DFT results

Crystal & Space group & System & Functional & Cubic anharmonic force as a percentage of the harmonic force at classical thermal displacements & Four-phonon percentage of the total scattering rate of heat-carrying phonons & Percent of lattice heat conduction due to interband phonon tunneling \\
\hline
BeZnSn$_{2}$As$_{4}$ & I$\bar{4}$, no. 82 & evaluated at temperature T = 300 K & DFT (r2SCAN) & 17 & 10 & 0.00 \\
LiInMo$_{2}$O$_{8}$ (lithium indium molybdate) & C2/c, no. 15 & evaluated at temperature T = 600 K & DFT (r2SCAN) & 20 & 11 & 31 \\